| formula | system | method | remark | result |
|---|---|---|---|---|
| O vacancy with added N near the amorphous Al2O3/amorphous InGaZn4O7 interface | 1.0 Å into the amorphous InGaZn4O7 from interface 1 | HISS | one site in one model; not checked against measurements | N binding energy at fixed charge state q = 0 (free-atom reference, positive = bound) 4.57 eV; E_bind of N (isolated-atom reference, positive = stable against loss of the atom), EF at the amorphous InGaZn4O7 CBM 6.19 eV |
| O vacancy with added N near the amorphous HfO2/amorphous InGa3Zn2O8 interface | 0.2 Å into the amorphous HfO2 from interface 1 | r²SCAN | one site in one model; not checked against measurements | N binding energy at fixed charge state q = 0 (free-atom reference, positive = bound) 4.04 eV |
| O vacancy with added N near the amorphous Al2O3/amorphous InGaZnO4 interface | 0.4 Å into the amorphous Al2O3 from interface 2 | r²SCAN | one site in one model; not checked against measurements | N binding energy at fixed charge state q = 0 (free-atom reference, positive = bound) 4.84 eV |
| an O vacancy with added N near the interface of amorphous HfO2 on amorphous In2O3 | 5.4 Å into the amorphous HfO2 from interface 1 | HSE | one site in one model; includes a wider rearrangement of the stack; not checked against measurements | N binding energy at fixed charge state q = +1 (free-atom reference, positive = bound) 5.00 eV |
| O vacancy with added N near the amorphous SiO2/amorphous InGaZnO4 interface | 1.3 Å into the amorphous InGaZnO4 from interface 1 | r²SCAN | one site in one model; a lower structure may be missing; not checked against measurements | N binding energy with EF at midgap of a-InGaZnO4 (free-atom reference, positive = bound) 1.77 eV; E_bind of N (isolated-atom reference, positive = stable against loss of the atom), EF at the amorphous InGaZnO4 CBM 3.47 eV |
| O vacancy with added N near the amorphous Al2O3/amorphous SiO2 interface | 0.6 Å into the amorphous Al2O3 from interface 1 | HISS | one site in one model; a lower structure may be missing; an unsure charge correction; not checked against measurements | N binding energy at fixed charge state q = +2 (free-atom reference, positive = bound) 2.27 eV; dissociation energy for release of a free N atom, EF = E_VBM of a-Al2O3 2.27 eV |
| an O vacancy with added N near the interface of amorphous HfO2 on amorphous In3GaZn2O8 | 0.0 Å into the amorphous HfO2 from interface 2 | HSE | one site in one model; not checked against measurements | N binding energy at fixed charge state q = 0 (free-atom reference, positive = bound) 3.98 eV |
| O vacancy with added N near the amorphous Al2O3/amorphous InGa3Zn2O8 interface | 0.8 Å into the amorphous InGa3Zn2O8 from interface 2 | HSE | one site in one model; not checked against measurements | N binding energy at fixed charge state q = 0 (free-atom reference, positive = bound) 5.14 eV |
| O vacancy with added N near the amorphous HfO2/amorphous InGaZn4O7 interface | 6.7 Å into the amorphous InGaZn4O7 from interface 1 | r²SCAN | one site in one model; a lower structure may be missing; not checked against measurements | E_bind of N (isolated-atom reference, positive = stable against loss of the atom), EF at the amorphous InGaZn4O7 CBM 3.31 eV |
| an O vacancy with added N near the interface of amorphous Al2O3 on amorphous In3GaZn2O8 | 0.4 Å into the amorphous Al2O3 from interface 1 | HISS | one site in one model; not checked against measurements | N binding energy at fixed charge state q = +1 (free-atom reference, positive = bound) 4.15 eV; N binding energy at fixed charge state q = 0 (free-atom reference, positive = bound) 5.66 eV |
| O vacancy with one extra N atom near the interface between (001)-oriented bixbyite In2O3 and an amorphous Al2O3 overlayer | 1.2 Å into the amorphous Al2O3 from interface 1 | HSE | one site in one model; a lower structure may be missing; not checked against measurements | N binding energy at fixed charge state q = +2 (free-atom reference, positive = bound) 1.47 eV; E_bind referenced to a free N atom (Fermi energy at the VBM of bixbyite-phase In2O3, positive if favorable) 2.79 eV; Eb vs. free N atom (EF = Ev + Eg/2 in bixbyite In2O3, > 0 if bound) 1.49 eV; E_bind(N) (isolated-atom reference, exothermic positive, EF = E_CBM of bixbyite In2O3) 2.69 eV |
| O vacancy with added N near the interface of monoclinic HfO2(001) on amorphous SiO2 | 0.2 Å into the monoclinic HfO2 from interface 1 | HISS | one site in one model; the defect moves or rebonds away from this site; not checked against measurements | binding energy (positive if bound) relative to a free N atom (Fermi level at mid-gap of monoclinic HfO2) 2.03 eV |